Simulation summary

La4Co2Zn2Cd (space group P2/m) by MACE-MPA-0 (machine-learned potential) -> energy of formation -0.2 eV per atom
HfTa₂N (space group P4/nmm) by PET-OMAD-S (machine-learned potential) -> energy of formation -0.9 eV per atom
SiSTe (space group P2₁/c) by rev-vdW-DF2 -> energy of formation -0.3 eV per atom
CsHgBrI2 (space group P21/m) by DFT (LDA) (remark: doubtful: it includes the strain energy of another functional's geometry) -> energy of formation -1.1 eV per atom
Y₂Sc₆AlGaN₁₀ (space group C2) by DFT-PBEsol -> energy of formation -1.7 eV per atom
ZrTiSn (space group P4/nmm) by DFT (r2SCAN) -> energy of formation -0.5 eV per atom
RbICl (space group Cmcm) by DFT (r2SCAN) -> energy of formation -1.4 eV per atom
Au₄Pd₃ (space group Immm) by DFT (r2SCAN) -> energy of formation -0.1 eV per atom
SrAl₂S₄ (space group I422) by PET-OMat-S (machine-learned potential) -> energy of formation -1.5 eV per atom
Zr₃RhNi₂Ga₃ (space group P-62m) by r²SCAN+rVV10 -> energy of formation -0.8 eV per atom
Ta₄Mo₂C₅ (space group C2) by DFT-PBEsol -> energy of formation -0.5 eV per atom
Hf3Zr6Ti3Fe2Se4 (space group P31m) by mBEEF (remark: doubtful: it includes the strain energy of another functional's geometry) -> energy of formation -0.6 eV per atom